First-principles data

Q: What does r²SCAN give for intermetallic LaPtZn (P6<sub>3</sub>/mmc)?
A: The density is 9.881 g/cm³, the ⟨d<sub>NN</sub>⟩ is 2.789 angstrom, the a-axis lattice constant is 4.448 angstrom, the cell parameter along the c axis is 7.835 angstrom and the mean distance between the lanthanum site and the 12 closest atoms is 3.230 angstrom.

Task: estimate the r²SCAN result for intermetallic MoNb<sub>6</sub>Pd (I4/mmm).
Answer: density 9.108 g/cm³, ⟨d<sub>NN</sub>⟩ 2.812 angstrom, a-axis lattice constant 4.598 angstrom, cell parameter along the c axis 13.11 angstrom and mean distance between the molybdenum site and the 14 closest atoms 2.998 angstrom

Task: estimate the GGA-PBEsol result for TiIr2Al (Fm-3m).
Answer: density 13.51 g/cm³, ⟨d<sub>NN</sub>⟩ 2.637 angstrom, a-axis lattice constant 6.089 angstrom and mean distance between the iridium site and the 8 closest atoms 2.637 angstrom

Task: estimate the r²SCAN result for intermetallic Al<sub>3</sub>SnCu<sub>2</sub> (Fmm2).
Answer: density 5.710 g/cm³, ⟨d<sub>NN</sub>⟩ 2.581 angstrom, a-axis lattice constant 5.061 angstrom, length of lattice vector b 8.773 angstrom, cell parameter along the c axis 8.562 angstrom and mean nearest-neighbour (NN) distance of aluminum for a coordination number of 15 3.003 angstrom

Task: estimate the r²SCAN result for intermetallic Ca<sub>2</sub>Hf<sub>3</sub>ZrIr<sub>4</sub> (C222).
Answer: density 11.11 g/cm³, ⟨d<sub>NN</sub>⟩ 2.781 angstrom, a-axis lattice constant 6.307 angstrom, length of lattice vector b 11.09 angstrom, cell parameter along the c axis 6.308 angstrom and mean nearest-neighbour (NN) distance of hafnium for a coordination number of 4 2.675 angstrom

Task: estimate the r²SCAN result for intermetallic MgCuIn (F-43m).
Answer: density 5.615 g/cm³, ⟨d<sub>NN</sub>⟩ 2.690 angstrom, a-axis lattice constant 6.212 angstrom and mean distance between the copper site and the 8 closest atoms 2.690 angstrom

Q: What does r2SCAN+D3(BJ) give for Hf3STe5 (R3)?
A: The density is 7.459 g/cm³, the ⟨d<sub>NN</sub>⟩ is 2.724 angstrom, the a-axis lattice constant is 6.787 angstrom, the cell parameter along the c axis is 20.18 angstrom and the mean nearest-neighbour (NN) distance of tellurium for a coordination number of 3 is 2.884 angstrom.

Q: What does r²SCAN give for NaAgNb<sub>6</sub>O<sub>16</sub> (sodium silver niobium oxide) (C2)?
A: The density is 5.267 g/cm³, the ⟨d<sub>NN</sub>⟩ is 1.911 angstrom, the a-axis lattice constant is 9.701 angstrom, the length of lattice vector b is 11.88 angstrom, the cell parameter along the c axis is 5.166 angstrom and the conventional unit-cell parameter β is 91.32 °.